Computed values

When Bi2 Ca1 In4 (space group #12) (in the unit cell of Li$_{4}$CaBi$_{2}$) is calculated with mTASK, the electronic density of states near the Fermi level (within about 0.2 eV) is 0.528 states/eV per atom.
When Ba2 Ca1 Ru1 Se6 (space group #87) is calculated with DFT-PBEsol, the electronic density of states near the Fermi level (within about 0.2 eV) is 0.750 states/eV per atom, the spin polarization around the Fermi energy is -12.41 % and the max. atomic spin moment m$_{s}$ is 0.172 μB.
We ran HSE06+D3(BJ) on S1 Te1 Ti1 (space group #156) (+1.2% (0001) biaxial strain) and found that its electronic density of states near the Fermi level (within about 0.2 eV) is 0.166 states/eV per atom.
We ran PBEsol+D3(BJ) on Al1 Au2 Ca1 (space group #194) and found that its electronic density of states near the Fermi level (within about 0.2 eV) is 0.360 states/eV per atom.
We ran DFT-PBEsol on Cu2Ag6In (space group Immm) and found that its electronic density of states near the Fermi level (within about 0.2 eV) is 0.289 states/eV per atom.
We ran vdW-DF-C09 on Ca2 Cu3 Ge2 P2 Pd1 (space group #5) and found that its electronic density of states near the Fermi level (within about 0.2 eV) is 0.267 states/eV per atom.
We ran DFT-r2SCAN on Ag2 Al1 (space group #63) and found that its electronic density of states near the Fermi level (within about 0.2 eV) is 0.263 states/eV per atom, its G$_{VRH}$ is 35.80 GPa, its aggregate Young's modulus Y (VRH) is 96.68 GPa, its Poisson's ratio (Voigt–Reuss–Hill average) is 0.350, its polycrystalline longitudinal elastic wave velocity v$_{l}$ is 4.357 km/s and its transverse sound velocity v$_{t}$ of the polycrystalline aggregate is 2.092 km/s.
When L12 Pt$_{3}$Al (-1.6% (110) biaxial strain) is calculated with DFT-HSE06, the electronic density of states near the Fermi level (within about 0.2 eV) is 0.475 states/eV per atom, the Fermi-surface average of v$_{F}$ is 5.443 10⁵ m/s, the E(ε) − E(0) is 9.682 meV per atom and the average of the two in-plane principal stresses (tension taken as positive) is -6.876 GPa.
We ran optB88-vdW on Mn1 P1 Ru1 (space group #189) (remark: not the ground state) and found that its electronic density of states near the Fermi level (within about 0.2 eV) is 0.712 states/eV per atom, its spin polarization around the Fermi energy is -5.93 % and its max. atomic spin moment m$_{s}$ is 3.395 μB.
When Al2 As5 B2 Sb1 (space group #160) is calculated with DFT-PBEsol, the electronic density of states near the Fermi level (within about 0.2 eV) is 0.409 states/eV per atom.
We ran rev-vdW-DF2 on Bi1 Cu1 (space group #51) (+2% (001) biaxial strain) (remark: doubtful) and found that its electronic density of states near the Fermi level (within about 0.2 eV) is 0.375 states/eV per atom.
We ran MS-PBEl on Pb1 Sn1 Te4 Zn2 (space group #12) (in the unit cell of CdSnZn$_{2}$Te$_{4}$) and found that its electronic density of states near the Fermi level (within about 0.2 eV) is 0.287 states/eV per atom.
We ran r2SCAN+D3(BJ)-ATM on Ca6 In2 O1 (space group #225) (-1% (110) biaxial strain) and found that its electronic density of states near the Fermi level (within about 0.2 eV) is 0.996 states/eV per atom, its E(ε) − E(0) is 1.388 meV per atom and its average of the two in-plane principal stresses (tension taken as positive) is -0.842 GPa.
We ran DFT-r2SCAN on MgNi5Sn (space group P4/mmm) (on the lattice of MgPd5Sn) and found that its electronic density of states near the Fermi level (within about 0.2 eV) is 0.817 states/eV per atom, its spin polarization around the Fermi energy is -63.35 %, its G$_{VRH}$ is 21.21 GPa, its aggregate Young's modulus Y (VRH) is 52.51 GPa, its C$_{11}$ is 49.02 GPa and its C$_{12}$ is 15.87 GPa.
We ran DFT-r2SCAN on Co2Pt2Rh3 (space group R3m) and found that its electronic density of states near the Fermi level (within about 0.2 eV) is 1.195 states/eV per atom, its spin polarization around the Fermi energy is -15.16 % and its max. atomic spin moment m$_{s}$ is 2.144 μB.
We ran DFT-HSE06 on Mg2Sc6O (space group Fm-3m) (at 1.5 GPa) and found that its electronic density of states near the Fermi level (within about 0.2 eV) is 0.694 states/eV per atom.